Crystal	System	Method	Remark	Transition level above valence band of amorphous In3GaZn2O8 (+1/-1) [eV]	Transition level below conduction band of amorphous In3GaZn2O8 (+1/-1) [eV]	Transition level above valence band of amorphous HfO2 (+1/-1) [eV]	Transition level below conduction band of amorphous HfO2 (+1/-1) [eV]
In_Hf defect near the interface between amorphous HfO2 and the amorphous In3GaZn2O8 beneath it	0.7 Å from interface 2 in a-HfO2, coordinated by 8 O	DFT-HSE06	one site in one model; includes a wider rearrangement of the stack; involves a charge at which the stack's own anions bond to each other; this method missed its lab check	1.09	1.18	1.04	4.51